Computed values

r²SCAN-D4//ωB97X-D3(BJ) gives the gas-phase ligand exchange Ni(Me-amd)2 + BH3 → NiH(Me-amd) + BH2N(C(CH3)(NCH3))(CH3) (Me-amd: N,N'-dimethylacetamidinate) (remark: not checked against measurements; spin-contaminated) a ΔH_TS (298 K, singlet, step 1 of 2, vs. separated reactants) of -123.4 kJ mol⁻¹. optB86b-vdW on r²SCAN geometries gives Ga migration by the vacancy mechanism in RuTi (Pm-3m) (on Ru's site, paired with a vacancy of Ru) (remark: the same calculation in r2SCAN missed its lab check; an upper bound) a diffusion activation energy at constant vacancy concentration of 3.94 eV. ωB97M-V//r²SCAN+rVV10 predicts that the reaction H2O → OH* + H* (dissociative adsorption) on InP(110) surface, no adsorbates or surface termination groups (1.47 nm² surface cell) (remark: r2SCAN+rVV10 missed its lab check on barriers) has a transition-state energy relative to the adsorbed state of 1.51 eV, a transition state energy with respect to the isolated reactants of 0.57 eV and a reverse activation energy from an intermediate of 0.33 eV. DD-r²SCAN gives a Be_Ga-V_Ga pair in cubic gallium arsenide (spin state with total moment 0 μB for defect charge 0 and 1 μB for defect charge -1, metastable form of the defect at charge -1) (remark: the same atoms are lower as another defect; the spin is unsure; may be a broken-symmetry spin state; such values missed their lab check) an E_em for electron capture at q = 0 (vertical, if radiative) of 0.78 eV and an E_opt (vertical), hole photoionization to the valence band from charge 0 of 0.56 eV. optB86b-vdW on r²SCAN geometries gives Y migration by the vacancy mechanism in V2AlC (P63/mmc) (on Al's site, paired with a vacancy of Al) (remark: not checked against measurements; an upper bound; activation energies built on it missed their lab check) a migration barrier within the (001) plane of 0.71 eV and an energy of the highest solute–vacancy exchange transition state above the lowest-energy solute–vacancy pair of 0.18 eV. HSE06-D3(BJ)//r²SCAN+rVV10 with a ωB97M-V cluster correction predicts that the etch step (*C)3CH + HF(g) → (*C)3CF + H2(g) (HF replacing H) on H-terminated diamond(111), one H per top-layer C atom (0.88 nm² surface cell) (remark: not checked against measurements) has a pre-reaction adsorption energy (negative = favorable) of -0.09 eV, a net energy change from isolated reactants to isolated products of 0.74 eV, a relative energy of the adsorbed product state (separated reactants = 0) of 0.68 eV and a desorption energy E_des of the volatile product of 0.05 eV. HSE06 ΔSCF on r²SCAN+rVV10 geometries gives an F atom (in F3Si; bonded to Si; one of 2 alike) of reacted SiF4 (split into F3Si (on Ga and O) and F (on Ga)) on bare β-Ga2O3(010) (coverage 0.73 per nm²) (remark: not checked against measurements; the surface is metastable, as it has a lower form; other products may be lower) a F 1s binding energy minus that of F bonded to Si in gaseous SiF₄ of -1.20 eV. ωB97M-V/C-PCM//B3LYP-D4 predicts that the aqueous oxidation of the Ge-H bond of Ge(SiH3)3-H (a cluster model of SiGe) by H2O2 with NH3 (3 further explicit waters, etchant at 1 mol/L, its parts already together, one-step oxidation) (remark: this method missed its lab check) has a relative Gibbs energy of the pre-reactive complex (25 °C, separated reactants as zero) of 37.0 kJ mol⁻¹ and a Gibbs free energy of the product complex relative to the separated reactants at 25 °C of -313.3 kJ mol⁻¹. PBEsol on r²SCAN+rVV10 geometries gives a shorted capacitor of polar (Pca21) Hf0.5Zr0.5O2 (001) between W(110) electrodes (8 cation planes thick, ordered alloy, bcc W strained to fit the film, abrupt single-domain model, polarization counted from cubic fluorite, with 1/2 H added for each outermost cation at its top interface) (remark: not checked against measurements; such voltages were far off in lab checks, mostly with the wrong sign) a built-in potential V_bi (n-type Schottky barrier at the top electrode minus that at the bottom, at D = 0) of 0.02 V. binary-encounter-Bethe (BEB) theory on G0W0 levels//ωB97X-D3(BJ) gives gaseous TaCl4(OtBu) (name: (tert-butoxo)tetrachlorotantalum) (remark: not checked against measurements) a total EI cross section (12 eV) of 0.525 Å², a total EI cross section (15 eV) of 3.82 Å², a total EI cross section (20 eV) of 11.1 Å², a total EI cross section (30 eV) of 21.2 Å², a total EI cross section (50 eV) of 29.2 Å² and a total EI cross section (70 eV) of 30.8 Å². RPBE//rev-vdW-DF2 predicts that SiH(CH₃)₃* → Si(CH₃)₃* + H* on Mo(110) precovered with 10.7 O/nm² (surface cell area 1.12 nm²) (remark: the layer has a lower arrangement that the search missed; the barrier may be too high, as the path starts above the reactants' lowest state; the saddle has no imaginary mode on a rigid slab) has a barrier height from the adsorbed reactant to the transition state of 1.28 eV. rev-vdW-DF2 predicts that subsurface interstitial H under the Si-terminated hexagonal MoSi2(10-11) surface (the most weakly bound atom of an adsorbed layer of 9.8 H atoms/nm² (7 per cell), with the others left on the surface, most stable site 2.15 to 4.3 Å deep) has a frequency ν of the softest of the three localized H modes with the host held fixed of 757 1/cm, a vibrational wavenumber of H in the frozen host (intermediate mode of three) of 1168 1/cm and a H vibrational frequency (highest of three modes, frozen lattice) of 1311 1/cm. rev-vdW-DF2 gives Ni in place of one Ti atom 1.0 Å below the Si-terminated C49-TiSi2(021) surface (axes a < c < b) (remark: the real surface would probably be partly covered by its own adatoms) a perpendicular height of nickel measured from the outermost atoms of the clean surface of -1.44 Å, a Ni displacement from the ideal lattice site of 0.49 Å, a nearest Ni–Si separation of 2.27 Å, an AIM atomic charge q_Ni of -0.43 e and a max. host atom displacement of 0.59 Å. PBEsol ΔSCF on r²SCAN geometries gives a Be_B-C_N pair in boron nitride (#216) (charge 0, atom: B with 1 C at 1.55 Å and 3 N at 1.55 to 1.61 Å, 1.5 Å from the defect) (remark: such values missed their lab check, which had only other elements) a ΔBE(B 1s) vs. defect-free bulk of -0.87 eV. LAK on r²SCAN geometries predicts that an O atom (bonded to 2 Ga and 1 Zn; 3.20 Å from the defect) at an O vacancy holding one H (charge +1; as H on metal; the missing O was bonded to 1 In, 1 Ga and 1 Zn; nearest metals Zn at 2.0 Å, Ga at 2.0 Å, In at 2.9 Å, Ga at 3.1 Å and Ga at 3.2 Å) in amorphous oxide with a metal composition of In:Ga:Zn = 1:2:1 (remark: such values missed their lab check; a learned potential made the glass) has a ¹⁷O quadrupole coupling C_Q (eQV_zz/h) of 4.68 MHz. r²SCAN ΔSCF on r²SCAN+rVV10 geometries predicts that an O atom (in OH; bonded to H, and to 3 Ti of the surface) of reacted acetic acid (split into C2H3O (on Ti) and OH (on Ti)) on bare (0001)-oriented titanium surface (θ = 0.84 nm⁻²) (remark: its lab check passed, but had no case like this; other products may be lower) has an O 1s core-level binding energy (CLBE, Fermi-level reference, aligned to one measured peak) of 532.82 eV.